Simulation summary

| Crystal | Space group | Method | ΔEf [eV atom⁻¹] |
|---|---|---|---|
| ErAu | Pm-3m | hybrid DFT (HSE06) | -0.90 |